When the initial uptake of MoCl5 after the inhibitor 2,2,6,6-tetramethyl-3,5-heptanedione (enol) (100 Pa; a layer with a one-molecule gap in each cell wherever it stays) on clean Mo(110) vs. a-Si<sub>3</sub>N<sub>4</sub> bearing 4.3 NH<sub>2</sub>/nm² and 4.3 NH/nm² (precursor pressure of 10 Pa) is calculated with transition-state theory on rev-vdW-DF2//r2SCAN+rVV10 (no better than guessing on published processes) (remark: this method missed its lab check on sticking probabilities; first steps on ideal surfaces, not a film's selectivity; one patch of a glass that a learned potential made; the limits are for a further step that takes 1 s or no time; the slab has a lower form; this approach missed its lab check on selectivity; uptake on Mo(110) may be too high; uptake on Si3N4 may be too high), the lower bound on log10(r<sub>uptake</sub> on Mo(110) / r<sub>uptake</sub> on Si<sub>3</sub>N<sub>4</sub>) at 550 °C is 0.4 and the upper limit of the common logarithm of the uptake rate on Mo(110) divided by that on Si<sub>3</sub>N<sub>4</sub>, 550 °C is 1.4.